DFT results

Formula; Case; Method; Remark; IR intensity per cell with the field normal to the surface [km/mol]
(101)-oriented alpha-cristobalite SiO2 with 4.9 Q3 Si-OH surface sites per nm²; band of the umbrella of CH3 bonded to two Al (one mode per cell) at the reacting site after the step O-SiMe3* + Al2Me6 → O-Al2Me5* + SiMe4 (earlier: SiMe3(NMe2) binds at O-H and loses NMe2 as HNMe2), supercell cross-section 1.6 nm²; rev-vdW-DF2; "not checked against measurements; the product may have lower forms"; 0.4